We ran HSE06 on NiPdZn10 (Imm2) and found that its DOS near E_F (about ±0.4 eV) is 0.240 states/eV per atom and its E_mix (ref. PdZn5 and NiZn5, both P-62m) is 1.455 meV atom⁻¹.

When Ag incorporated on the Au sublattice in cubic LaYAuZn (F-43m) (sublattice concentration 1/8) is calculated with r2SCAN-L (remark: doubtful: it includes the strain energy of another functional's geometry), the substitution energy E_sub is 1.05 eV.